Calculated properties

r2SCAN with HSE06 band edges predicts that a F substitutional on O in corundum-type gallium oxide (μi = μi(pure element) for every species) (remark: not checked against measurements) has a formation energy (EF = Eg/2) of -1.34 eV and a stable charge state q at midgap EF of 1 e.
CCSD(T)//ωB97X-D3(BJ) gives F atom loss from gaseous WO2F to form WO2 (remark: not checked against measurements; some of this molecule's thresholds have a large triples correction) a bond dissociation energy at 0 K of 6.15 eV.
vdW-DF2 predicts that CO on TiN(111) with the next N layer replaced by a full layer of O (coverage 1.08 × 10¹⁴ cm⁻², molecular state) (remark: not checked against measurements; an idealized termination) has an adsorption energy, defined as E(adsorbate/surface) − E(surface) − E(free adsorbate) of -0.13 eV.
DFT-HSE06 gives the Fe-H pair (Fe(i)–H(i)) in diamond cubic silicon (charge +2, spin 3/2, about Cs symmetry, nucleus: Si with 4 Si at 2.35 to 2.39 Å and 1 Fe at 2.81 Å, 2.81 Å from the atom with the most spin) (remark: the isotropic part lacks core polarization) a Si-29 contact hyperfine constant of -3.70 MHz and a ²⁹Si dipolar hyperfine coupling T (A∥ = a_iso + 2T) of 0.70 MHz.
DD-PBE0 on r2SCAN geometries predicts that interstitial Mo in amorphous Al2O3 (q = +2 e, Fermi level in mid-gap, arithmetic mean over the global-minimum sites of the cells) (remark: not checked against measurements; a learned potential made the glass; the glass settled further in some cells; this method may prefer other sites) has a solution energy (atomic Mo reference) of -3.67 eV.
ωB97X-D3(BJ) gives gaseous CoCl(OH)⁻ (triplet, anion of: chloro(hydroxo)cobalt) a Hirshfeld charge of the cobalt atom of -0.12 e, a Hirshfeld charge of the chlorine atom of -0.47 e, a charge on the hydroxy group from Hirshfeld population analysis of -0.41 e, a Co Hirshfeld spin population of 1.92, a Cl Hirshfeld spin population of 0.04 and a Hirshfeld fragment spin population ρ_spin of the hydroxo ligand of 0.04.
ωB97M-V/SMD//B3LYP-D4 predicts that the second transition state in the aqueous oxidation of the Si-H bond of Si(SiH3)F2-H (a cluster model of silicon) by HO2⁻ (3 further explicit waters, etchant at 1 mol/L, multistep oxidation; at this point: H-O forms, Si-H breaks, O-O breaks and H transfer) (remark: probably too high, as this functional overestimates saddles with a long O-O bond) has a Wiberg bond index (WBI) for the Si-H bond to the departing group of 0.49, an intrinsic atomic orbital partial charge on the central silicon atom of 1.45 e and a partial charge on the leaving hydrogen from intrinsic atomic orbital analysis of -0.15 e.
TASK on r2SCAN geometries gives 3C-SiC (F-43m) with As on 0.926% of the Si sites (4.5×10²⁰ cm⁻³) (periodic array of neutral dopants, at the undoped r2SCAN lattice, no spin-orbit coupling) (remark: not checked against measurements) an electron Fermi energy (EF − Ec) with the donors replaced by host atoms and their electrons compensated by jellium of 0.325 eV.